Computed values

According to r²SCAN+rVV10 with HSE06 band edges, the $\mathrm{v_{O}}$ defect in GeO (space group Pca2$_1$) (remark: further charges may be stable) has a trap level E$_t$ − E$_v$ (+1/0) of 0.30 eV, a trap depth E$_c$ − E$_t$ (+1/0) of 2.41 eV, a trap level E$_t$ − E$_v$ (0/−2) of 1.73 eV and a trap depth E$_c$ − E$_t$ (0/−2) of 0.98 eV.
According to r²SCAN+rVV10 with HSE06 band edges, the $\mathrm{H_{i}}$ defect in Cd$_2$TeSe (space group P-4m2) has a trap level E$_t$ − E$_v$ (+1/−1) of 1.21 eV and a trap depth E$_c$ − E$_t$ (+1/−1) of 0.15 eV.
At the hybrid DFT (HSE06) level, a (010)-oriented surface of CaBi$_2$F$_{12}$ (space group P-1) (terminated by 2 F over Bi, 4 F and Ca, from the bulk band edges) shows an electron affinity of 7.77 eV.
At the r²SCAN with HSE06 band edges level, the $\mathrm{Li_{Sr}}$ defect in Sr$_2$Pt(OH)$_8$ (space group P2$_1$/c) (remark: further charges may be stable) shows a N$_{unpaired}$ (q = 0) of 1 and a N$_{unpaired}$ (q = -1) of 0.00.
According to hybrid DFT (HSE06), the $\mathrm{v_{O}}$ defect in C$_{12}$H$_6$Li$_2$O$_4$ (space group P2$_1$/c) (site 4e at 0.1 0.67 0.57) has a trap level E$_t$ − E$_v$ (+1/0) of 1.58 eV and a trap depth E$_c$ − E$_t$ (+1/0) of 1.69 eV.
According to hybrid DFT (HSE06), a (001)-oriented surface of Cu$_4$In$_3$AlSe$_8$ (space group P1) (terminated by Cu over Se, from the bulk band edges) has a VBM depth below vacuum of 5.71 eV.
At the PBE0 level, Ta on Hf's site next to a vacancy of Zr in HfZrO4 (space group Pc) (an ordered alloy) (remark: some electrons of Ta_Hf–v_Zr(-7) may be the host's own; Ta_Hf–v_Zr(-7) may not be converged; Ta_Hf–v_Zr can rearrange into a lower defect) shows a trap level E$_t$ − E$_v$ (−4/−7) of 5.96 eV.
According to r²SCAN with HSE06 band edges, the $\mathrm{O_{i}}$ defect in beta-AgVO$_3$ (space group Cm) (in equilibrium with the phases into which the crystal would decompose) has a defect formation energy at mid-gap of 1.92 eV.
At the DFT (r2SCAN) level, a (100)-oriented surface of Sc$_2$TiRh$_5$B$_2$ (space group P4/mbm) (terminated by B over Rh) shows an electron work function of 4.77 eV.
According to hybrid DFT (HSE06), a vanadium-for-lithium substitution in Na$_2$Li(NH$_2$)$_3$ (space group P4$_2$/m) (remark: further charges may be stable) has a trap level E$_t$ − E$_v$ (+3/+2) of 0.48 eV, a trap depth E$_c$ − E$_t$ (+3/+2) of 3.51 eV, a trap level E$_t$ − E$_v$ (+2/+1) of 2.61 eV, a trap depth E$_c$ − E$_t$ (+2/+1) of 1.37 eV, a trap level E$_t$ − E$_v$ (+1/0) of 3.96 eV and a trap depth E$_c$ − E$_t$ (+1/0) of 0.03 eV.
According to DFT (r2SCAN), a (100)-oriented surface of Mg$_2$VRh$_5$B$_2$ (space group P4/mbm) (terminated by B over Rh) has an electron work function of 5.01 eV.
At the hybrid DFT (HSE06) level, a (001)-oriented surface of RbV$_3$O$_8$ (space group P2$_1$/m) (terminated by Rb over 2 O, from the bulk band edges) shows a VBM depth below vacuum of 6.80 eV.